Calculated properties

HISS predicts that an O vacancy with 2 of its neighboring O swapped for 2 N, near the a-HfO2/a-In2O3 interface (1.3 Å from interface 1 on the amorphous In2O3 side) (remark: one site in one model; one charge is only metastable; the defect moves or rebonds away from this site; a nearby site is lower; a lower state of another sort isn't counted; an unsure charge correction; the same calculation in HSE06 missed its lab check) has a transition level above valence band of amorphous In2O3 (+5/+4) of 4.40 eV.